Compound  Symmetry  System  Functional  Remark  Result
Ba3CrO6  Cmc2_1  free holes  r2SCAN + spin-orbit coupling  The undoped crystal's own electrons and holes change the coefficient by 10 μV/K or more up to 10¹⁸ per cm³ at 600 K and up to 10¹⁹ at 900 K, and the second set's often at heavier doping and lower temperature too. Those values hang on the gap, and on giving electrons and holes the same relaxation time. r2SCAN usually makes a gap too narrow. HSE06 gives these bands a gap of 1.86 eV  Seebeck coefficient at 900 K (doping 1e+18 per cm³) 498 μV/K; Seebeck coefficient at 900 K (doping 1e+19 per cm³) 495 μV/K; Seebeck coefficient at 900 K (doping 1e+20 per cm³) 347 μV/K; Seebeck coefficient at 900 K (doping 1e+21 per cm³) 145 μV/K
ordered ZnSiAs1.5P0.5  C2  n-type carriers  HSE06 + spin-orbit coupling  -  Seebeck coefficient at 900 K (doping 1e+18 per cm³) -639 μV/K; Seebeck coefficient at 900 K (doping 1e+19 per cm³) -442 μV/K; Seebeck coefficient at 900 K (doping 1e+20 per cm³) -252 μV/K; Seebeck coefficient at 900 K (doping 1e+21 per cm³) -110 μV/K
Nd2O2Se (neodymium oxyselenide)  P-3m1  n-type carriers  DFT-HSE06  -  Seebeck coefficient at 900 K (doping 1e+18 per cm³) -634 μV/K; Seebeck coefficient at 900 K (doping 1e+19 per cm³) -436 μV/K; Seebeck coefficient at 900 K (doping 1e+20 per cm³) -244 μV/K; Seebeck coefficient at 900 K (doping 1e+21 per cm³) -95 μV/K
Hf2TiNi4Sb4  I-42m  free holes  r2SCAN + spin-orbit coupling  The undoped crystal's own electrons and holes change the coefficient by 10 μV/K or more up to 10¹⁸ per cm³ at 600 K and up to 10¹⁹ at 900 K, and the second set's often at heavier doping and lower temperature too. Those values hang on the gap, and on giving electrons and holes the same relaxation time. HSE06 gives these bands a gap of 0.73 eV  Seebeck coefficient at 900 K (doping 1e+18 per cm³) 12 μV/K; Seebeck coefficient at 900 K (doping 1e+19 per cm³) 273 μV/K; Seebeck coefficient at 900 K (doping 1e+20 per cm³) 329 μV/K; Seebeck coefficient at 900 K (doping 1e+21 per cm³) 164 μV/K
RhAsS  Pca2_1  free holes  HSE06 + spin-orbit coupling  -  Seebeck coefficient at 900 K (doping 1e+18 per cm³) 738 μV/K; Seebeck coefficient at 900 K (doping 1e+19 per cm³) 540 μV/K; Seebeck coefficient at 900 K (doping 1e+20 per cm³) 343 μV/K; Seebeck coefficient at 900 K (doping 1e+21 per cm³) 161 μV/K
ZnNi(CN)4  P42/mcm  electrons  HSE06 + spin-orbit coupling  -  Seebeck coefficient at 900 K (doping 1e+18 per cm³) -788 μV/K; Seebeck coefficient at 900 K (doping 1e+19 per cm³) -589 μV/K; Seebeck coefficient at 900 K (doping 1e+20 per cm³) -391 μV/K; Seebeck coefficient at 900 K (doping 1e+21 per cm³) -195 μV/K
Sr3Hf2TiO9  P-3m1  free holes  HSE06 + spin-orbit coupling  -  Seebeck coefficient at 900 K (doping 1e+18 per cm³) 838 μV/K; Seebeck coefficient at 900 K (doping 1e+19 per cm³) 640 μV/K; Seebeck coefficient at 900 K (doping 1e+20 per cm³) 442 μV/K; Seebeck coefficient at 900 K (doping 1e+21 per cm³) 244 μV/K
La4Ge3  I-43d  free holes  r2SCAN + spin-orbit coupling  The undoped crystal's own electrons and holes change the coefficient by 10 μV/K or more up to 10¹⁹ per cm³ at 300 K, up to 10²⁰ at 600 K and up to 10²⁰ at 900 K, and the second set's often at heavier doping and lower temperature too. Those values, of which some even have their sign reversed, hang on the overlap, and on giving electrons and holes the same relaxation time. r2SCAN can close a real gap. HSE06 gives these bands no gap  Seebeck coefficient at 900 K (doping 1e+18 per cm³) 41 μV/K; Seebeck coefficient at 900 K (doping 1e+19 per cm³) 45 μV/K; Seebeck coefficient at 900 K (doping 1e+20 per cm³) 75 μV/K; Seebeck coefficient at 900 K (doping 1e+21 per cm³) 80 μV/K
BiS2 (bismuth disulfide)  C2/m  free holes  HSE06 + spin-orbit coupling  -  Seebeck coefficient at 900 K (doping 1e+18 per cm³) 693 μV/K; Seebeck coefficient at 900 K (doping 1e+19 per cm³) 501 μV/K; Seebeck coefficient at 900 K (doping 1e+20 per cm³) 306 μV/K; Seebeck coefficient at 900 K (doping 1e+21 per cm³) 127 μV/K
ScNbO4 (scandium orthoniobate)  C2/m  n-type carriers  HSE06 + spin-orbit coupling  -  Seebeck coefficient at 900 K (doping 1e+18 per cm³) -656 μV/K; Seebeck coefficient at 900 K (doping 1e+19 per cm³) -458 μV/K; Seebeck coefficient at 900 K (doping 1e+20 per cm³) -264 μV/K; Seebeck coefficient at 900 K (doping 1e+21 per cm³) -95 μV/K
Cu2HgSiSe4  I-42m  free holes  r2SCAN + spin-orbit coupling  The undoped crystal's own electrons and holes change the coefficient by 10 μV/K or more up to 10¹⁸ per cm³ at 300 K, up to 10¹⁹ at 600 K and up to 10²⁰ at 900 K, and the second set's often at heavier doping and lower temperature too. Those values, of which some even have their sign reversed, hang on the gap, and on giving electrons and holes the same relaxation time. r2SCAN usually makes a gap too narrow. HSE06 gives these bands a gap of 0.88 eV  Seebeck coefficient at 900 K (doping 1e+18 per cm³) -101 μV/K; Seebeck coefficient at 900 K (doping 1e+19 per cm³) -16 μV/K; Seebeck coefficient at 900 K (doping 1e+20 per cm³) 310 μV/K; Seebeck coefficient at 900 K (doping 1e+21 per cm³) 181 μV/K
AgTeO3  P2_1/m  free holes  r2SCAN + spin-orbit coupling  -  Seebeck coefficient at 900 K (doping 1e+18 per cm³) 811 μV/K; Seebeck coefficient at 900 K (doping 1e+19 per cm³) 616 μV/K; Seebeck coefficient at 900 K (doping 1e+20 per cm³) 417 μV/K; Seebeck coefficient at 900 K (doping 1e+21 per cm³) 217 μV/K
TlTmS2  R-3m  n-type carriers  r2SCAN + spin-orbit coupling  -  Seebeck coefficient at 900 K (doping 1e+18 per cm³) -726 μV/K; Seebeck coefficient at 900 K (doping 1e+19 per cm³) -528 μV/K; Seebeck coefficient at 900 K (doping 1e+20 per cm³) -331 μV/K; Seebeck coefficient at 900 K (doping 1e+21 per cm³) -147 μV/K
cubic yttrium oxide fluoride  F-43m  n-type carriers  r2SCAN + spin-orbit coupling  -  Seebeck coefficient at 900 K (doping 1e+18 per cm³) -831 μV/K; Seebeck coefficient at 900 K (doping 1e+19 per cm³) -633 μV/K; Seebeck coefficient at 900 K (doping 1e+20 per cm³) -435 μV/K; Seebeck coefficient at 900 K (doping 1e+21 per cm³) -243 μV/K
MgCd3Te4  I-42m  holes  r2SCAN + spin-orbit coupling  -  Seebeck coefficient at 900 K (doping 1e+18 per cm³) 646 μV/K; Seebeck coefficient at 900 K (doping 1e+19 per cm³) 448 μV/K; Seebeck coefficient at 900 K (doping 1e+20 per cm³) 256 μV/K; Seebeck coefficient at 900 K (doping 1e+21 per cm³) 103 μV/K
K2NaBP2  C2/m  free holes  r2SCAN + spin-orbit coupling  -  Seebeck coefficient at 900 K (doping 1e+18 per cm³) 733 μV/K; Seebeck coefficient at 900 K (doping 1e+19 per cm³) 535 μV/K; Seebeck coefficient at 900 K (doping 1e+20 per cm³) 337 μV/K; Seebeck coefficient at 900 K (doping 1e+21 per cm³) 145 μV/K
KMo3Se3  P6_3/m  free holes  HSE06 + spin-orbit coupling  -  Seebeck coefficient at 900 K (doping 1e+18 per cm³) -4 μV/K; Seebeck coefficient at 900 K (doping 1e+19 per cm³) -4 μV/K; Seebeck coefficient at 900 K (doping 1e+20 per cm³) -6 μV/K
ordered Sr0.5Ca0.5O  I4_1/amd  free holes  r2SCAN + spin-orbit coupling  -  Seebeck coefficient at 900 K (doping 1e+18 per cm³) 895 μV/K; Seebeck coefficient at 900 K (doping 1e+19 per cm³) 697 μV/K; Seebeck coefficient at 900 K (doping 1e+20 per cm³) 499 μV/K; Seebeck coefficient at 900 K (doping 1e+21 per cm³) 303 μV/K
Y2ZnS4  Pnma  n-type carriers  r2SCAN + spin-orbit coupling  -  Seebeck coefficient at 900 K (doping 1e+18 per cm³) -712 μV/K; Seebeck coefficient at 900 K (doping 1e+19 per cm³) -514 μV/K; Seebeck coefficient at 900 K (doping 1e+20 per cm³) -317 μV/K; Seebeck coefficient at 900 K (doping 1e+21 per cm³) -133 μV/K
Ge2SiO6  C2/c  free holes  HSE06 + spin-orbit coupling  The holes are so heavy that they may hop rather than move in bands, which the calculation assumes  Seebeck coefficient at 900 K (doping 1e+18 per cm³) 825 μV/K; Seebeck coefficient at 900 K (doping 1e+19 per cm³) 627 μV/K; Seebeck coefficient at 900 K (doping 1e+20 per cm³) 428 μV/K; Seebeck coefficient at 900 K (doping 1e+21 per cm³) 226 μV/K
Mg2Rh5BeB2  P4/mbm  free holes  r2SCAN + spin-orbit coupling  The undoped crystal's own electrons and holes change the coefficient by 10 μV/K or more up to 10²¹ per cm³ at 300 K, up to 10²¹ at 600 K and up to 10²¹ at 900 K, and the second set's often at heavier doping and lower temperature too. Those values hang on the overlap, and on giving electrons and holes the same relaxation time. r2SCAN can close a real gap  Seebeck coefficient at 900 K (doping 1e+18 per cm³) 7 μV/K; Seebeck coefficient at 900 K (doping 1e+19 per cm³) 7 μV/K; Seebeck coefficient at 900 K (doping 1e+20 per cm³) 7 μV/K; Seebeck coefficient at 900 K (doping 1e+21 per cm³) 6 μV/K
CaBiGaB2O7  Cmm2  n-type carriers  r2SCAN + spin-orbit coupling  -  Seebeck coefficient at 900 K (doping 1e+18 per cm³) -737 μV/K; Seebeck coefficient at 900 K (doping 1e+19 per cm³) -538 μV/K; Seebeck coefficient at 900 K (doping 1e+20 per cm³) -340 μV/K; Seebeck coefficient at 900 K (doping 1e+21 per cm³) -145 μV/K
As2S5 (diarsenic pentasulfide)  C2/c  n-type carriers  r2SCAN + spin-orbit coupling  -  Seebeck coefficient at 900 K (doping 1e+18 per cm³) -740 μV/K; Seebeck coefficient at 900 K (doping 1e+19 per cm³) -544 μV/K; Seebeck coefficient at 900 K (doping 1e+20 per cm³) -345 μV/K; Seebeck coefficient at 900 K (doping 1e+21 per cm³) -144 μV/K
Ba3(PSe4)(PO4)  P-1  n-type carriers  r2SCAN + spin-orbit coupling  -  Seebeck coefficient at 900 K (doping 1e+18 per cm³) -628 μV/K; Seebeck coefficient at 900 K (doping 1e+19 per cm³) -430 μV/K; Seebeck coefficient at 900 K (doping 1e+20 per cm³) -233 μV/K; Seebeck coefficient at 900 K (doping 1e+21 per cm³) -50 μV/K